First-principles data

When a slab model of the (0001) surface of CoIr4 (around 11 Å thick, {111} surface in the parent cubic setting, substitutional Ru on the outermost Ir sites) is calculated with MS1, the net spin moment is 0.35 Bohr magnetons per atom. We ran r²SCAN on CGa3N2PSi in Pm and found that its longitudinal sound speed in the polycrystalline material is 7.672 km s⁻¹, its isotropic aggregate V_S is 4.498 km s⁻¹ and its Debye characteristic temperature from elastic data is 632.5 K.